Ca3Ir4Ge13 (Pm-3n): theory against experiment

Band gap. Calculations give 0.00 eV with r2SCAN meta-GGA. Measurements give 0 eV (Pr3Rh4Sn13 type, cP40, a metal, no gap).